c-BP, W_B, neutral charge state, 1 unpaired electron, defect concentration 1 × 10²⁰ cm⁻³ by HSE06 (partly with r2SCAN force constants) + T-matrix and Boltzmann transport (remark: the same calculation in r2SCAN missed its lab check; leaves out scattering by the defect's spin or reorientation; rough, as its electronic state depends on the k-points; the force constants are rough) => ⟨τ_ph-def⁻¹⟩ at 1.5 THz 2.0 ns⁻¹, ⟨τ_ph-def⁻¹⟩ at 2 THz 11 ns⁻¹, ⟨τ_ph-def⁻¹⟩ at 3 THz 1100 ns⁻¹, ⟨τ_ph-def⁻¹⟩ at 4 THz 110 ns⁻¹, ⟨τ_ph-def⁻¹⟩ at 6 THz 110 ns⁻¹, ⟨τ_ph-def⁻¹⟩ at 8 THz 170 ns⁻¹